First-principles data

Crystal; Case; Functional; Remark; Result
am-SiO2 with a surface OH concentration of 4.1 per nm²; "C atom (in a molecule with no bond to the surface; bonded to 3 H and C) of intact adsorbed EtI, surface coverage 0.69 nm⁻²"; r2SCAN on r2SCAN+rVV10 geometries; "one small patch, and a learned potential made the glass; the surface is metastable, as it has a lower form"; "atoms-in-molecules (AIM) charge on C in the ground state 0.00 e; Q_Bader of C (final state, incl. core-hole charge) -1.12 e; Bader electrons gained by the adsorbate upon core-hole creation (overestimates the charge transfer) 0.07"
clean Ru(0001); C atom (bonded to 3 F, and to Ru of the surface) of intact adsorbed CF3, surface coverage 0.99 nm⁻²; r2SCAN on r2SCAN+rVV10 geometries; -; "atoms-in-molecules (AIM) charge on C in the ground state 1.48 e; Q_Bader of C (final state, incl. core-hole charge) 0.77 e; Bader electrons gained by the adsorbate upon core-hole creation (overestimates the charge transfer) 0.69"
hydroxylated monoclinic HfO2(-111), with 2.3 terminal OH and 2.3 bridging OH per nm²; "C atom (bonded to 3 H and Ga; C-Ga 1.99 Å; one of 2 alike) of intact adsorbed GaMe3, coverage 0.76 per nm²"; r2SCAN on r2SCAN+rVV10 geometries; -; "atoms-in-molecules (AIM) charge on C in the ground state -0.49 e; Q_Bader of C (final state, incl. core-hole charge) -1.23 e; Bader electrons gained by the adsorbate upon core-hole creation (overestimates the charge transfer) 0.13"
Mo(110), with half a layer of O in threefold hollows (2×1); "C atom (bonded to 3 H and N; one of 8 alike) of intact adsorbed Sn(NMe2)4, coverage 0.89 per nm²"; r2SCAN on r2SCAN+rVV10 geometries; "the hole is probably overscreened in this small cell; a charge-transfer final state, so the main line may lie higher"; "Q_Bader of C (final state, incl. core-hole charge) -0.76 e; Bader electrons gained by the adsorbate upon core-hole creation (overestimates the charge transfer) 0.47"